Simulation summary

(10-10) hcp Hf surface, top layer Hf, then Hf | r²SCAN | outward shift δz of outer Hf atoms with respect to mid-slab -0.10 Å
(101) Ba3IrO7 surface (P4/mbm, tetragonal), top layer BaO, then O | r²SCAN | outward shift δz of outer O atoms with respect to mid-slab 0.28 Å | outward shift δz of outer Ba atoms with respect to mid-slab -0.23 Å
(102) AgTaF6 surface (P42/mcm, tetragonal), top layer F, then F and F | r²SCAN | outward shift δz of outer F atoms with respect to mid-slab 0.14 Å
(110) Mg2TaN3 surface (Cmc21, orthorhombic), top layer N, then MgTaN | r²SCAN | outward shift δz of outer N atoms with respect to mid-slab -0.06 Å
(102) Rb2In3 surface (I4/mmm, tetragonal), top layer RbIn2, then Rb2In2 | r²SCAN | outward shift δz of outer Rb atoms with respect to mid-slab 0.00 Å
MgTi2O2(PO4)2 (P21/c), (100) surface, ending in half a plane of Mg over O | r²SCAN | outward shift δz of outer Mg atoms with respect to mid-slab -1.11 Å
(010) H-type La2Si2O7 surface, top layer O, then SiO | r²SCAN | outward shift δz of outer O atoms with respect to mid-slab 0.24 Å
Bi5Cu4S10 (C2/m), (010) surface, ending in Bi5Cu4S10 over Bi5Cu4S10 | r²SCAN | outward shift δz of outer Cu atoms with respect to mid-slab -0.59 Å
(11-20) delafossite AgScO2 surface (R-3m, rhombohedral), top layer AgScO2, then AgScO2 | r²SCAN | outward shift δz of outer Ag atoms with respect to mid-slab -0.15 Å | outward shift δz of outer Sc atoms with respect to mid-slab -0.19 Å | outward shift δz of outer O atoms with respect to mid-slab -0.06 Å
(10-13) La2Fe2I surface (P63/mmc, hexagonal), top layer LaFe, then LaFe and I | r2SCAN+rVV10 | outward shift δz of outer La atoms with respect to mid-slab -0.09 Å | outward shift δz of outer Fe atoms with respect to mid-slab 0.07 Å
(101) YNiGe surface (Pnma, orthorhombic), top layer Y2NiGe, then NiGe | r²SCAN | outward shift δz of outer Ni atoms with respect to mid-slab -0.52 Å | outward shift δz of outer Y atoms with respect to mid-slab -0.03 Å | outward shift δz of outer Ge atoms with respect to mid-slab -0.12 Å
(101) ZnIn2SnAs4 surface (I-42m, tetragonal), top layer half a plane of Zn, then As | r2SCAN+rVV10 | outward shift δz of outer Zn atoms with respect to mid-slab -1.00 Å
(110) TaNi4Pd surface (F-43m, cubic), top layer half a plane of Ni, then TaNi2Pd | r²SCAN | outward shift δz of outer Ni atoms with respect to mid-slab -0.10 Å
(001) HfVGe surface (I4/mmm, tetragonal), top layer Hf, then Ge | r²SCAN | outward shift δz of outer Hf atoms with respect to mid-slab -0.29 Å
(0001) La2MgRuO6 surface (R-3, rhombohedral), top layer half a plane of Mg, then LaO3 | r²SCAN | outward shift δz of outer Mg atoms with respect to mid-slab -0.29 Å
(01-12) La11Mn3C18 surface (R-3, rhombohedral), top layer LaC (out of La2C3), then LaC, C, LaC2 (out of La2C3) and C | r²SCAN | outward shift δz of outer La atoms with respect to mid-slab -0.30 Å | outward shift δz of outer C atoms with respect to mid-slab -0.17 Å
(101) SrRu2Ge2 surface (I4/mmm, tetragonal), top layer Ge, then Ru | r²SCAN | outward shift δz of outer Ge atoms with respect to mid-slab -0.01 Å
(101) SrMgPt surface (Pnma, orthorhombic), top layer SrPt, then Sr | r²SCAN | outward shift δz of outer Pt atoms with respect to mid-slab -0.32 Å | outward shift δz of outer Sr atoms with respect to mid-slab 0.13 Å
(311) HfMo2 surface (Fd-3m, cubic), top layer half a plane of Mo, then Hf | r²SCAN | outward shift δz of outer Mo atoms with respect to mid-slab -0.24 Å
(110) NiRe2O8 surface (C2/m, monoclinic), top layer half a plane of O, then half a plane of O and Re | r2SCAN+U+rVV10 | outward shift δz of outer O atoms with respect to mid-slab 0.12 Å
(131) ScGe3 surface (Cmcm, orthorhombic), top layer 2 Ge, then Ge | r²SCAN | outward shift δz of outer Ge atoms with respect to mid-slab -0.03 Å
(0001) TlAgO2 surface (R-3m, rhombohedral), top layer half a plane of Ag, then O | r²SCAN | outward shift δz of outer Ag atoms with respect to mid-slab -0.68 Å
(11-1) GaRuO4 surface (P21/c, monoclinic), top layer O, then GaRuO2 | r²SCAN | outward shift δz of outer O atoms with respect to mid-slab 0.00 Å
GeV4S8 (I-4m2), (001) surface, ending in 4 S over 2 V | r²SCAN | outward shift δz of outer S atoms with respect to mid-slab 0.05 Å